compound & theory & Pt-N distance (new bond in the first product) [Å] & Pt-N Mayer bond order (new bond in the first product) & Hirshfeld charge on the Pt in the first product [e] & Si-C distance (new bond in the second product) [Å] & Si-C Mayer bond order (new bond in the second product) & Hirshfeld charge on the Si in the second product [e] \\
\hline
the gas-phase ligand exchange Pt(CH3)2(CO)2 + SiH3N(CH3)2 → Pt(N(CH3)2)(CH3)(CO)2 + SiH3CH3 & ωB97X-D3(BJ) & 2.01 & 0.75 & 0.32 & 1.87 & 1.10 & 0.31 \\